| Formula | Symmetry | Case | Functional | Result |
|---|---|---|---|---|
| monoclinic ordered Hf0.5Ti0.5N | C2/m | - | r²SCAN | mean distance from Hf to its 6 nearest neighbours 2.205 Å |
| monoclinic Ge2HfSi2Ti2Zr | Pm | superlattice, 1/1 stacking | r²SCAN | mean distance from Hf to its 6 nearest neighbours 2.744 Å; mean distance from Zr to its 6 nearest neighbours 2.749 Å |
| orthorhombic HfO8TiW2 | Pmmm | superlattice, 1/1 stacking | GGA-PBE | mean distance from Hf to its 6 nearest neighbours 2.063 Å |
| monoclinic HfN4Ti2Zr | P2/m | superlattice, 2/2 stacking | r²SCAN | mean distance from Hf to its 6 nearest neighbours 2.212 Å; mean distance from Zr to its 6 nearest neighbours 2.234 Å |